Computed values

Within r²SCAN+rVV10, the reaction O-GaMe2* + H2O + H2O → O-GaMe(OH)* + CH4 + H2O (co-reactant's ligand exchange; following O-H* + GaMe3 → O-GaMe2* + CH4; the grafted Ga is bonded to one O and one OH of the surface) on α-cristobalite SiO2(101) with 4.9 single silanols per nm² (1.63 nm² cell) (remark: not checked against measurements) is found to have a coadsorption energy of the two molecules prior to reaction (negative when bound) of -1.60 eV, an energy of reaction between isolated reactants and isolated products of -1.16 eV, a reaction energy from separated reactants to adsorbed products, before desorption of -2.24 eV and a total E_des of the two product gases of 1.08 eV.